Calculations on orthorhombic La1 Ni3 Pd1 Pt1 in #74 with PBEsol (remark: doubtful: the cell and its end members may not have kept one structure) yield an energy of mixing from LaPtPd4 and LaPtNi4 in the Cmmm structure of 14.63 meV/atom.